Calculated properties

formula	space group	functional	result
orthorhombic FeIrTa2O8	Imm2	r2SCAN+U	calculated smallest direct band-gap energy Eg,dir 0.79 eV
orthorhombic AgAl(CO3)(OH)2	Imma	DFT-HSE06	calculated smallest direct band-gap energy Eg,dir 4.46 eV; calculated band gap in the presence of spin-orbit coupling 4.42 eV
tetragonal ZnNiGeO4	P4_122	r2SCAN+U	calculated smallest direct band-gap energy Eg,dir 2.64 eV; calculated band gap in the presence of spin-orbit coupling 2.58 eV
Th2SnO5	P4/nmm	DFT-HSE06	calculated smallest direct band-gap energy Eg,dir 3.26 eV